Simulation summary

| crystal | symmetry | case | method | remark | result |
|---|---|---|---|---|---|
| TiSi2 | #63 | O(i) diffusion, transport along [010], the axis of lowest mobility | r²SCAN+rVV10 + harmonic transition-state theory on rescaled r²SCAN geometries and vibrations | not checked against measurements; most of the impurity would be trapped at vacancies, so a measured diffusivity would be lower; reaching this path from the most stable site may cost more | log10 of the diffusivity in m²/s (100 °C) -20.8; log10 of the diffusivity in m²/s (400 °C) -14.1; log10 of the diffusivity in m²/s (800 °C) -11.1; activation energy of diffusion (Arrhenius slope at 400 °C) 1.10 eV; log10 of the diffusion prefactor D0 in m²/s (400 °C) -5.9 |
| amorphous InGaZnO4 of low density (5.24 g/cm³) | - | O atom (of a hydroxyl; neighbours Zn at 1.97 Å (which has 4 O), Zn at 2.17 Å (4 O), In at 2.20 Å (5 O); H at 0.970 Å; 0.97 Å from the defect) at interstitial H (charge +1; as a hydroxyl; nearest metals Zn at 2.4 Å, In at 2.6 Å, Zn at 2.6 Å, Zn at 2.8 Å and In at 2.9 Å) | LAK with a full core hole on r²SCAN geometries | such values missed their lab check; a learned potential made the glass | shift of the onset of the O K-edge absorption (relative to the same atom without the defect) 2.34 eV; shift of the centroid of the O K-edge absorption (relative to the same atom without the defect) 0.56 eV |
| a-In–Ga–Zn–O with cation ratio In:Ga:Zn = 1:1:2 | - | Zn atom (bonded to 4 O at 1.90 to 2.12 Å), sample 3, generated by quenching, no defect introduced | r²SCAN | such values missed their lab check; a learned potential made the glass | quadrupole coupling C_Q of ⁶⁷Zn -23.7 MHz; field-gradient asymmetry η 0.51 |
| Ge dangling bond (backed by three Ge) with added H near the interface of nitrided GeO2 on Ge(001) | - | 0.9 Å deep in Ge, measured from interface 2 | HSE06 | one site in one model; a lower structure may be missing; not checked against measurements | binding energy (positive if bound) relative to a free H atom (charge 0 before and after) 2.88 eV; binding energy (positive if bound) relative to a free H atom (Fermi level at the VBM of Ge) 2.88 eV; binding energy (positive if bound) relative to a free H atom (Fermi level at mid-gap of Ge) 2.61 eV; binding energy (positive if bound) relative to a free H atom (Fermi level at the CBM of Ge) 2.28 eV |
| Al5Mo | #167 | missing aluminum atom (VAl) | PBEsol + transition-state theory with r²SCAN vibrations | the same calculation in r2SCAN missed its lab check on diffusion in compounds | log10 of the defect's own diffusion coefficient in cm²/s at 300 °C (in the basal plane) -6.4 |
| amorphous In-Zn-O with In:Zn = 1:3 | - | O atom (neighbours Zn at 1.96 Å (which has 4 O), In at 2.18 Å (6 O), In at 2.26 Å (6 O), In at 2.38 Å (6 O); 3.27 Å from the defect) at an O vacancy (charge 0; the missing O was bonded to 1 In and 3 Zn; nearest metals Zn at 1.8 Å, Zn at 1.8 Å, Zn at 1.8 Å, In at 2.2 Å and Zn at 3.1 Å) | HSE06 on r²SCAN geometries | such values missed their lab check; a learned potential made the glass; includes a lasting rearrangement of the glass | quadrupole coupling C_Q of ¹⁷O 2.25 MHz; field-gradient asymmetry η 0.25 |
| one Ni atom replacing one Si atom 1.9 Å under the Si-terminated (10-12) face of TaSi2 | - | - | r²SCAN+rVV10 on rescaled rev-vdW-DF2 geometries | the same calculation in rev-vdW-DF2 missed its lab check on pure metals | substitution energy (Ni taken from ferromagnetic solid Ni, Si returned to solid Si) 0.96 eV; segregation energy (from the like site 4.2 Å deep, negative if this site is favored) -0.19 eV |
| (101) face of alpha-cristobalite SiO2 carrying 4.9 hydroxyls per square nanometre as single silanols | - | C atom (in C6H16HfN2; bonded to 3 H and C; one of 2 alike) of the adsorbed product of the step O-Hf(NEtMe)3* + H → O-Hf(NEtMe)2* + HNEtMe (earlier: Hf(NEtMe)4 binds at O-H and loses NEtMe as HNEtMe), surface coverage 0.61 nm⁻² | HSE06 ΔSCF on r²SCAN+rVV10 geometries | its lab check passed, but had no case like this; the product may have lower forms | core-level C 1s binding energy (from the vacuum level of the adsorbate-free surface, calibrated to one measured line) 290.09 eV |